At the r²SCAN+rVV10 level, the point defect Cu_Al in D0c Pt3Al (substituted fraction x = 1/8) shows a DOS within ~0.4 eV of EF of 0.598 states/eV per atom.
According to HSE06, the point defect V_O⁰ in Ra2CuPoO6 [Fm-3m] (supercell of 40 atoms) has a DOS within ~0.4 eV of EF of 0.151 states/eV per atom.
According to r2SCAN, Au substituting for Cu in Nb5Cu4Si4 [I4/m] (25% Au) has a DOS within ~0.4 eV of EF of 0.328 states/eV per atom.
According to HISS, ordered PtSSe0.8Te0.2 [P3m1] has a DOS within ~0.4 eV of EF of 0.147 states/eV per atom.
At the PBEsol level, the point defect Fe_Cu in Zr5CuSb3 [P63/mcm] (substituted fraction x = 1/4) shows a DOS within ~0.4 eV of EF of 0.623 states/eV per atom.
At the vdW-DF3-opt1 level, Ti4Nb4Mo7Pb [Immm] (short dopant–dopant distance) shows a DOS within ~0.4 eV of EF of 0.983 states/eV per atom.
According to PBEsol, the point defect Hg_Ga in ordered ZrPtGa0.5Al0.5 [P-6m2] (substituted fraction x = 1/6) has a DOS within ~0.4 eV of EF of 0.573 states/eV per atom.
At the LDA level, Ag7Al [P-1] shows a DOS within ~0.4 eV of EF of 0.276 states/eV per atom.
According to HSE12, I substituting for Te in Cu2HgGeSe2Te2 [C2] (1 in 8) has a DOS within ~0.4 eV of EF of 0.089 states/eV per atom.
At the r²SCAN+SOC level, WTiSiGe3 [C2] shows a DOS within ~0.4 eV of EF of 0.358 states/eV per atom.
At the HSE06 level, Sn substituting for Sb (site 2 of 3) in La2AuSb4 [P-4m2] (6.25% Sn) shows a DOS within ~0.4 eV of EF of 0.320 states/eV per atom.
According to HISS, Y2NbIr4Si3 [P-4m2] has a DOS within ~0.4 eV of EF of 0.425 states/eV per atom.
According to r²SCAN+rVV10, the point defect Hg_Al (site 2 of 3) in La2PtCu3Al4 [C222] (substituted fraction x = 1/12) has a DOS within ~0.4 eV of EF of 0.595 states/eV per atom.
According to r2SCAN, the point defect Ti_Ni (site 1 of 2) in trilayer nickelate La4Ni3O8 (substituted fraction x = 1/6) has a DOS within ~0.4 eV of EF of 0.123 states/eV per atom, an electron spin polarization in an energy window around EF of 1.58 %, a cell spin magnetic moment of 5.772 μ_B and a max. atomic spin moment ms of 1.140 μ_B.
According to PBEsol, Cr4AgZnSe8 [I-4m2] has a DOS within ~0.4 eV of EF of 0.319 states/eV per atom, an electron spin polarization in an energy window around EF of 73.83 % and a max. atomic spin moment ms of 2.809 μ_B.
According to HISS, the point defect O_F (site 1 of 2) in Fr2KCdF6 [I4/m] (substituted fraction x = 1/18) (remark: doubtful: the average over energy may be far from the value at the Fermi level itself, and can even change the other way) has a DOS within ~0.4 eV of EF of 0.491 states/eV per atom.